DFT results

At the r²SCAN + SOC level, Si2N3H (Cmc2_1, orthorhombic) shows a spin splitting ΔEVB of 0.00 meV and a conduction band spin-splitting energy of 0.00 meV.
According to r²SCAN + SOC, Rb2KLiBr4 (Imma) has a spin splitting ΔEVB of 0.00 meV, a linear spin-splitting coefficient for holes of 0.00 eV Å, a conduction band spin-splitting energy of 0.00 meV and a spin-splitting coefficient αCB of 0.00 eV Å.
At the r²SCAN + SOC level, CdUO4 (Cmmm, orthorhombic) shows a spin splitting ΔEVB of 0.00 meV, a linear spin-splitting coefficient for holes of 0.00 eV Å, a conduction band spin-splitting energy of 0.00 meV and a spin-splitting coefficient αCB of 0.00 eV Å.
According to r²SCAN + SOC, UTiNb2O10 (Fddd) has a spin splitting ΔEVB of 0.00 meV, a linear spin-splitting coefficient for holes of 0.00 eV Å, a conduction band spin-splitting energy of 0.00 meV and a spin-splitting coefficient αCB of 0.00 eV Å.
According to r²SCAN + SOC, Li2YAsO (P4/mmm, tetragonal) has a spin splitting ΔEVB of 0.00 meV, a linear spin-splitting coefficient for holes of 0.00 eV Å, a conduction band spin-splitting energy of 0.00 meV and a spin-splitting coefficient αCB of 0.00 eV Å.
At the r²SCAN + SOC level, AgBiMoO5 (C2/c, monoclinic) shows a spin splitting ΔEVB of 0.00 meV, a linear spin-splitting coefficient for holes of 0.00 eV Å, a conduction band spin-splitting energy of 0.00 meV and a spin-splitting coefficient αCB of 0.00 eV Å.
At the r²SCAN + SOC level, C14H16B2FeO4 (C2/m, monoclinic) shows a spin splitting ΔEVB of 0.00 meV, a linear spin-splitting coefficient for holes of 0.00 eV Å, a conduction band spin-splitting energy of 0.00 meV and a spin-splitting coefficient αCB of 0.00 eV Å.
At the r²SCAN + SOC level, CaSn4Te5 (I4/mmm, tetragonal) shows a spin splitting ΔEVB of 0.00 meV, a linear spin-splitting coefficient for holes of 0.00 eV Å, a conduction band spin-splitting energy of 0.00 meV and a spin-splitting coefficient αCB of 0.00 eV Å.
At the r²SCAN + SOC level, NaPaF6 (Fm-3m, cubic) shows a spin splitting ΔEVB of 0.00 meV, a linear spin-splitting coefficient for holes of 0.00 eV Å, a conduction band spin-splitting energy of 0.00 meV and a spin-splitting coefficient αCB of 0.00 eV Å.
At the r²SCAN + SOC level, Ba4Y3F17 (P1, triclinic) shows a spin splitting ΔEVB of 0.00 meV and a conduction band spin-splitting energy of 0.00 meV.
At the r²SCAN + SOC level, Sr3As2 (Pnma) shows a spin splitting ΔEVB of 0.00 meV, a linear spin-splitting coefficient for holes of 0.00 eV Å, a conduction band spin-splitting energy of 0.00 meV and a spin-splitting coefficient αCB of 0.00 eV Å.
According to r²SCAN + SOC, AgBiSnS3 (P2_1/m, monoclinic) has a spin splitting ΔEVB of 0.00 meV, a linear spin-splitting coefficient for holes of 0.00 eV Å, a conduction band spin-splitting energy of 0.00 meV and a spin-splitting coefficient αCB of 0.00 eV Å.
According to r²SCAN + SOC, C30H20Cd3N14S12 (P-1, triclinic) has a spin splitting ΔEVB of 0.00 meV, a linear spin-splitting coefficient for holes of 0.00 eV Å, a conduction band spin-splitting energy of 0.00 meV and a spin-splitting coefficient αCB of 0.00 eV Å.
At the r²SCAN + SOC level, NaLiSnO3 (C2/m, monoclinic) shows a spin splitting ΔEVB of 0.00 meV, a linear spin-splitting coefficient for holes of 0.00 eV Å, a conduction band spin-splitting energy of 0.00 meV and a spin-splitting coefficient αCB of 0.00 eV Å.
At the r²SCAN + SOC level, Cs3RbMg2Br8 (P-3m1) shows a spin splitting ΔEVB of 0.00 meV, a linear spin-splitting coefficient for holes of 0.00 eV Å, a conduction band spin-splitting energy of 0.00 meV and a spin-splitting coefficient αCB of 0.00 eV Å.
According to r²SCAN + SOC, C10H9Cl2N3Zn (P-1, triclinic) has a spin splitting ΔEVB of 0.00 meV, a linear spin-splitting coefficient for holes of 0.00 eV Å, a conduction band spin-splitting energy of 0.00 meV and a spin-splitting coefficient αCB of 0.00 eV Å.
According to r²SCAN + SOC, SrPtBr6 (C2/c, monoclinic) has a spin splitting ΔEVB of 0.00 meV, a linear spin-splitting coefficient for holes of 0.00 eV Å, a conduction band spin-splitting energy of 0.00 meV and a spin-splitting coefficient αCB of 0.00 eV Å.
According to r²SCAN + SOC, Sr2MgCl6 (P21/c) has a spin splitting ΔEVB of 0.00 meV, a linear spin-splitting coefficient for holes of 0.00 eV Å, a conduction band spin-splitting energy of 0.00 meV and a spin-splitting coefficient αCB of 0.00 eV Å.
At the r²SCAN + SOC level, Tl2PbI2Cl2 (I4/mmm, tetragonal) shows a spin splitting ΔEVB of 0.00 meV, a linear spin-splitting coefficient for holes of 0.00 eV Å, a conduction band spin-splitting energy of 0.00 meV and a spin-splitting coefficient αCB of 0.00 eV Å.
According to r²SCAN + SOC, AcGeF7 (P2_1/m, monoclinic) has a spin splitting ΔEVB of 0.00 meV, a linear spin-splitting coefficient for holes of 0.00 eV Å, a conduction band spin-splitting energy of 0.00 meV and a spin-splitting coefficient αCB of 0.00 eV Å.
At the r²SCAN + SOC level, Mg4Sb2O (I4/mmm) shows a spin splitting ΔEVB of 0.00 meV, a linear spin-splitting coefficient for holes of 0.00 eV Å, a conduction band spin-splitting energy of 0.00 meV and a spin-splitting coefficient αCB of 0.00 eV Å.
According to r²SCAN + SOC, C13H8Br2INO (P-1, triclinic) has a spin splitting ΔEVB of 0.00 meV, a linear spin-splitting coefficient for holes of 0.00 eV Å, a conduction band spin-splitting energy of 0.00 meV and a spin-splitting coefficient αCB of 0.00 eV Å.
At the r²SCAN + SOC level, K2SnGeBr6 (R3, rhombohedral) shows a spin splitting ΔEVB of 0.00 meV, a linear spin-splitting coefficient for holes of 0.23 eV Å, a spin-orbit split-off energy of the conduction band of 0.29 eV, a conduction band spin-splitting energy of 0.00 meV and a spin-splitting coefficient αCB of 0.09 eV Å.
At the r²SCAN + SOC level, SrMg2Bi2 (P-3m1, trigonal) shows a spin splitting ΔEVB of 0.00 meV, a linear spin-splitting coefficient for holes of 0.00 eV Å, a conduction band spin-splitting energy of 0.00 meV and a spin-splitting coefficient αCB of 0.00 eV Å.